Calculated properties

LiScHf2S6 (P-31m) | hybrid DFT (HSE06) | calculated energy gap 2.14 eV
Cu2NiHfTe8 (P-3m1) | r2SCAN+rVV10 | cell volume per atom 25.1 Å³ per atom
CrMn11P23N (P1) | DFT (r2SCAN) | modulus of rigidity 108 GPa | Young's modulus 251 GPa
OsBeSi (I4mm), H at an interstitial site | DFT (r2SCAN) | E_bind (single H interstitial) -1.51 eV | excess volume of the cell with one added H atom over the pristine cell 3.0 Å³ | ΔM_tot of the cell on adding one H atom 0.00 μ_B
monoclinic ZrMo2O8 (C2/c) | DFT (r2SCAN) | formation energy ΔE_cp relative to the most competing phases -9 meV atom⁻¹ | E_coh 6.14 eV/atom
Y2CoOs3Si4 (P4_2/nnm), neutral vacancy on the Y sublattice | DFT (r2SCAN) | total magnetic moment change ΔM upon vacancy formation 0.00 μ_B
CuB24N24 (P-31m) | r2SCAN+D4 | cell volume per atom 8.8 Å³ per atom
ZnHfTa2O8 (P-42_1m) | hybrid DFT (HSE06) | electronic part of the relative permittivity (ε_el) 4.47 | lowest optical phonon frequency at Γ 47 cm-1 | maximum phonon frequency ω_max at Γ (with NAC) 906 cm-1
ordered Hf0.5Zr0.5O2 (P2_1/c) | DFT (r2SCAN) | weighted surface energy γ̄ (Wulff shape) 1.32 J/m^2 | fractional area of the dominant set of symmetry-equivalent faces on the Wulff polyhedron 29 % | flatness of the equilibrium crystal shape 1.02 | elongation of the equilibrium morphology 1.02 | particle sphericity from the Wulff construction 0.91 | energy of formation for a particle 5 nanometres in size -3.635 eV/atom
Y2Ge5 (Immm), (114) face | DFT (r2SCAN) | specific surface energy 0.85 J/m^2
TaVB2 (Pbcm) | DFT (r2SCAN) | formation energy per atom -0.86 eV/atom
BiCu2SbS4 (P2_1/m), (001) face | r2SCAN+D4 | specific surface energy 0.35 J/m^2
AgHg11Cd15Te20Se6 (R3m), spin-restricted | r2SCAN+rVV10 | density ρ 6.40 g/cm3 | E_coh 2.19 eV/atom | DOS(E_F) 0.065 per eV per atom
NaCaO(OH) (Cmcm) | r2SCAN+rVV10 | cell volume per atom 11.6 Å³ per atom
Sc2NiGe6 (Cmmm), (150) face, spin-restricted | DFT (r2SCAN) | workfunction 4.10 eV
SiTeSe (Cc), (10-1) face | r2SCAN+rVV10 | specific surface energy 0.56 J/m^2
SrAgCuSiSe4 (I-4) | HSE06+D3 | calculated smallest valence-to-conduction band separation at the same k-point 1.77 eV | calculated band gap in the presence of spin-orbit coupling 1.39 eV | density ρ 5.54 g/cm3 | formation energy ΔE_cp relative to the most competing phases 4 meV atom⁻¹
LiPt (R-3m) | DFT (r2SCAN) | formation energy per atom -0.64 eV/atom
ZnAlAsS (Pca21), Cu on Zn's site | the study of a defect (r2SCAN, against HSE06's band edges, with one trapped carrier's self-interaction removed) | formation energy of the defect with the Fermi level at mid-gap, under growth conditions that favour it 0.22 eV
AgNb2O6 (Immm) | hybrid DFT (HSE06) | calculated energy gap 1.45 eV
Sn5Se9 (R-3m) | hybrid DFT (HSE06) | calculated energy gap 0.05 eV
GdBi17Sb6Se36 (Pm) | r2SCAN+rVV10 | bulk modulus B 31 GPa
MgTiN2 (R-3m), ion: Cu, by: interstitial, directions: 1 | HSE06 (on a learned potential's structures, which DFT didn't relax again where its forces were small, with any size correction from that potential's own relaxations, and in HSE06's lattice) (remark: here with no correction for the supercell's size) | copper interstitial migration energy along the most favorable pathway (HSE06) 0.91 eV
LaTiClF6 (P6_3/mmc) | DFT (r2SCAN) | total magnetic moment per atom 0.00 μ_B/atom
GdAg9Au17 (Imm2) | DFT (r2SCAN) | formation energy per atom -0.11 eV/atom
KCa2Mo2O8(OH)·H2O (Cm) | DFT (r2SCAN) | E_ST(h⁺) 1.37 eV | hole polaron level above the VBM 2.97 eV | depth of the small hole polaron state localised on oxygen 2.97 eV
Li12Ni9Al26Si (P-3m1) | BEEF-vdW | calculated energy gap 0.00 eV
SrTa19Ru10 (P4/mmm) | DFT (r2SCAN) | formation energy per atom -0.26 eV/atom
Ta4GaSiB4 (P2/c), (010) face | DFT (r2SCAN) | workfunction 4.48 eV
VS2 (I-4m2), (110) face | DFT (r2SCAN) | workfunction 5.70 eV
Ta35WN18 (Cm), (112) surface | DFT (r2SCAN) | specific surface energy 3.08 J/m^2
Hf4C3O (Pm-3m) | DFT (PBEsol) | density ρ 13.25 g/cm3 | formation energy ΔE_cp relative to the most competing phases 46 meV atom⁻¹ | DOS(E_F) 0.22 per eV per atom